Compound	Case	Theory	Remark	E_c − ε(0/-2) [eV]	ε(0/-2) − E_v [eV]
oxygen interstitial (O_i) in a-In-Ga-Zn-O with In:Ga:Zn = 2:1:1	site forming a peroxide in charge state 0, one O bonded to Ga (2.09 Å) and In (2.29 Å), the other to two In (2.18 and 2.19 Å)	DD-PBE0	a learned potential made the glass; not checked against measurements, and a related check on crystals missed; one site in one model	1.18	2.02